rutile O₂Sn, Be replacing Sn (BeSn), q = -2, with off-site relaxation of the beryllium atom by r²SCAN -> Be displacement from the ideal lattice site 0.79 angstrom